Q: What does LAK on r2SCAN geometries give for an O atom (bonded to 1 In and 3 Zn; 3.61 Å from the defect) at an O vacancy holding two H (charge +2; as one H on metal and a hydroxyl; the missing O was bonded to 2 In and 2 Zn; nearest metals Zn at 1.7 Å, Zn at 1.9 Å, In at 2.9 Å, In at 3.4 Å and Ga at 3.5 Å) in amorphous InGaZnO4 cooled from the melt at 270 K/ps (remark: such values missed their lab check; a learned potential made the glass; includes a lasting rearrangement of the glass)?
A: The quadrupole coupling C_Q of ¹⁷O is -1.52 MHz.